{"formula": "TaW(1 1 0) slab", "sg": "Pm-3m", "case": "4.6 Å slab", "xc": "DFT (PBE)", "surface energy per unit area [J/m²]": 2.9}
{"formula": "Fe3Pt3ScTa", "sg": "P-4m2", "case": "neutral Fe_{Pt} center (next to 4 Fe, 4 Pt and 4 Sc), biaxially strained by -1% in the (001) plane, cell of 32 atoms", "xc": "DFT (PBE)", "average outward breathing displacement of the defect's nearest neighbours [Å]": -0.021, "maximum host-atom displacement Δr_max [Å]": 0.043}
{"formula": "GaS3Sb3SeTe2", "sg": "Cm", "case": "2D sheet, 1 ML", "xc": "PBEsol+D3(BJ)", "direction-averaged hole mass mh (harmonic mean) [mₑ]": 0.732}
{"formula": "Sb2Se3", "sg": "Pnma", "case": "sheet, 1 layer", "measured": "Sb2Se3 (Pnma): electron affinity = 4.15 eV", "xc": "vdW-DF-cx", "electron affinity [eV]": 4.3}
{"formula": "NbWSSe3", "sg": "Pmm2", "xc": "GFN1-xTB (tight binding)", "D(E) averaged from about 0.4 eV below to about 0.4 eV above EF [states/eV per atom]": 0.552}
{"formula": "Ga2Y(11-20) slab", "sg": "P6/mmm", "case": "4.2 Å slab", "xc": "DFT (PBEsol)", "remark": "doubtful", "D(E) averaged from about 0.2 eV below to about 0.2 eV above EF [states/eV per atom]": 0.917}
{"formula": "LiSbSe2", "case": "2D sheet", "xc": "PBE+D3(BJ)", "electron affinity [eV]": 4.4}
{"formula": "TiNiGe2", "case": "(110) film, about 10 Å thick (on the ordered crystal's own axes), with Co for the outermost Ni", "xc": "DFT (PBE)", "D(E) averaged from about 0.2 eV below to about 0.2 eV above EF [states/eV per atom]": 0.750}